- Zr2TiV3N8 in Cm: r2SCAN meta-GGA N(E) within ~0.4 eV of EF 0.404 states/eV per atom
- VSiTe in P4/nmm, iodine-on-tellurium substitution (I_Te), 1/8 substitution: HSE06+D3(BJ) N(E) within ~0.4 eV of EF 0.418 states/eV per atom
- Co in Fm-3m, Re substituting for Co, 1 in 27: AM05 N(E) within ~0.4 eV of EF 1.252 states/eV per atom, spin polarization near the Fermi level -49.44 %, net spin magnetic moment per cell 38.09 μB, maximum atom-resolved spin moment 1.647 μB
- ordered W0.75Mo0.25 in C2/m, lead-on-molybdenum substitution (Pb_Mo), 1/8 substitution: rev-vdW-DF2 N(E) within ~0.4 eV of EF 0.494 states/eV per atom